{"formula": "Ru(0001) slab with an ordered (2×2) overlayer of O adatoms in threefold hcp positions (¼ monolayer)", "case": "F atom (in C4F5; bonded to C, and to Ru of the surface) of reacted hexafluorobutadiene (split into F (on Ru) and C4F5 (on O and Ru)), coverage 0.99 per nm²", "xc": "RPBE ΔSCF on r2SCAN+rVV10 geometries", "remark": "not checked against measurements; other products may be lower", "core-level F 1s binding-energy shift (relative to F bonded to C in gaseous C4F6, F-C 1.31 Å, after adding the adsorbate-free surface's work function) [eV]": -4.20}
{"formula": "CCOH* → CCO* + H* on Ir(100)", "xc": "r2SCAN+rVV10//rev-vdW-DF2", "remark": "the same calculation in rev-vdW-DF2 missed its lab check", "activation barrier from the adsorbed reactant [eV]": 1.17}
{"formula": "monoclinic hafnium(IV) oxide", "sg": "P2₁/c", "case": "substitutional Nb on the Hf site paired with substitutional La on the Hf site (NbHf–LaHf), in its lowest form at each charge", "xc": "DFT-r2SCAN", "remark": "the supercell may bias an open shell's anisotropy; not checked against measurements", "slope of the formation energy with tensile biaxial strain in the (001) plane (charge +1, Fermi level at the valence band top) [meV/%]": -149, "slope of the formation energy with tensile strain under uniaxial stress along [100] (charge +1, Fermi level at the valence band top) [meV/%]": 8}
{"formula": "AlN(0001) with co-adsorbed H on surrounding sites", "case": "reaction OH* + H* → O* + H2(g) (elimination from an adsorbed fragment; the group's H leaves with the other site's H, and its O atom bonds to that site) at two neighbouring top atoms (Al-OH and Al-H), H on three top atoms in four, 1.00 nm² cell", "xc": "HSE06-D3(BJ)//r2SCAN+rVV10", "remark": "not checked against measurements; the initial surface has a lower form; the surface rearranged as it relaxed", "reaction energy (to the separated products) [eV]": 0.26, "reaction energy (to the adsorbed products, before desorption) [eV]": 0.05}